* CNbSiW (P3m1): PET-MAD-S 1.6 (machine-learned potential) second-order elastic constant C44 183.1 GPa, Poisson's ratio (Hill) 0.257, longitudinal sound speed in the polycrystalline material 6.535 km/s, S-wave velocity of the polycrystalline material 3.739 km/s, Debye temperature from elastic wave velocities 524.1 K
* F2InNa (R-3m): SevenNet-l3i5 (machine-learned potential) second-order elastic constant C44 7.43 GPa, Poisson's ratio (Hill) 0.325, longitudinal sound speed in the polycrystalline material 3.223 km/s, S-wave velocity of the polycrystalline material 1.640 km/s, Debye temperature from elastic wave velocities 214.3 K
* CdTe2Zn (P-4m2): PET-OMAD-S (machine-learned potential) second-order elastic constant C44 24.31 GPa, Poisson's ratio (Hill) 0.315, longitudinal sound speed in the polycrystalline material 3.393 km/s, S-wave velocity of the polycrystalline material 1.765 km/s, Debye temperature from elastic wave velocities 187.1 K
* rhombohedral N3Na: SevenNet-0 (machine-learned potential) second-order elastic constant C44 9.42 GPa, Poisson's ratio (Hill) 0.308, longitudinal sound speed in the polycrystalline material 4.958 km/s, S-wave velocity of the polycrystalline material 2.612 km/s, Debye temperature from elastic wave velocities 350.6 K